Computed values

* orthorhombic Hf₃ZnN (hafnium zinc nitride) (Cmcm, no. 63), interstitial magnesium (Mgᵢ): r2SCAN meta-GGA (remark: with one Zn atom pushed out of its site) insertion voltage for a single Mg atom -2.09 V, lattice volume expansion due to a single magnesium interstitial 24.4 Å^3
* tetragonal ordered HgSn₀.₅Si₀.₅P₂ (I4̄, no. 82), interstitial magnesium (Mgᵢ): r2SCAN meta-GGA (remark: with one Hg atom pushed out of its site, may include the filling of a band) insertion voltage for a single Mg atom -0.59 V
* tetragonal HfNbO₄ (hafnium niobium oxide) (I4₁md, no. 109), interstitial magnesium (Mgᵢ): r2SCAN meta-GGA (remark: with one Nb atom pushed out of its site) insertion voltage for a single Mg atom 0.30 V, lattice volume expansion due to a single magnesium interstitial 4.7 Å^3
* HgCd4Te5 (R3m), interstitial Mg: r2SCAN+rVV10 (remark: with one Hg atom pushed out of its site) insertion voltage for a single Mg atom 0.19 V, lattice volume expansion due to a single magnesium interstitial 22.3 Å^3
* inverse spinel O₄SnZn₂ (Imma, no. 74), interstitial magnesium (Mgᵢ): r2SCAN meta-GGA (remark: with one Zn atom pushed out of its site, may include the filling of a band) insertion voltage for a single Mg atom 0.30 V
* orthorhombic BHf₃N₂ (Immm, no. 71), interstitial magnesium (Mgᵢ): r2SCAN meta-GGA insertion voltage for a single Mg atom -3.58 V, lattice volume expansion due to a single magnesium interstitial 22.0 Å^3, total magnetic moment of the cell with one extra Mg atom relative to the pristine cell 0.00 μB
* triclinic BaDyFe₄O₇ (barium dysprosium iron oxide) (P1, no. 1), interstitial magnesium (Mgᵢ): r2SCAN+U (remark: 4f moments left out) insertion voltage for a single Mg atom 0.18 V, lattice volume expansion due to a single magnesium interstitial 21.5 Å^3, total magnetic moment of the cell with one extra Mg atom relative to the pristine cell -2 μB
* zircon-type AsO₄Y, interstitial magnesium (Mgᵢ): r2SCAN meta-GGA insertion voltage for a single Mg atom 0.22 V, lattice volume expansion due to a single magnesium interstitial 15.9 Å^3, total magnetic moment of the cell with one extra Mg atom relative to the pristine cell 0.00 μB
* tetragonal Ga₂MoO₆ (gallium molybdenum oxide) (P4₂/mnm, no. 136), interstitial magnesium (Mgᵢ): r2SCAN meta-GGA (remark: with one Ga atom pushed out of its site) insertion voltage for a single Mg atom 1.80 V, lattice volume expansion due to a single magnesium interstitial 20.8 Å^3